{"formula": "yttrium chromium carbide (Y2Cr2C3)", "sg": "C2/m", "case": "biaxial ε_∥ = +1%, (001) plane", "xc": "MS-B86bl", "calculated bandgap [eV]": 0.00}